{"compound": "Hg2O(NO3)", "space_group": "P21/c, monoclinic", "method": "r2SCAN+rVV10", "⟨q_Bader⟩(Hg) [e]": 0.88, "⟨q_Bader⟩(N) [e]": 0.88, "⟨q_Bader⟩(O) [e]": -0.66}